Computed values

L10 NiPd (space group P4/mmm) / mBEEF (remark: doubtful) / magnetic moment: 0.00 μ_B/atom